DFT results

Task: estimate the GGA-PBE result for LaOH (Fddd) (under an applied pressure of 6 GPa).
Answer: longest distance from H to its first shell of neighbours 2.338 Å and change in volume -6.224 %

Task: estimate the rev-vdW-DF2 result for H2MnO2 (C2/m) (ε_[100] = +1%, uniaxial).
Answer: longest distance from H to its first shell of neighbours 0.980 Å and mean transverse strain -0.304 %

Task: estimate the GGA-PBEsol result for CdMgHF3 (Cmcm) (under an applied pressure of 12 GPa).
Answer: longest distance from H to its first shell of neighbours 1.706 Å and change in volume -11.99 %